First-principles data

CsNiF₃ (Pm3̄m, No. 221)
functional: PBEsol+U
CBM effective mass: 2.38 m0